Calculated properties

With r2SCAN meta-GGA, we obtain for YPtAs (P63/mmc) (no spin) an enthalpy of formation of -1.38 eV atom⁻¹.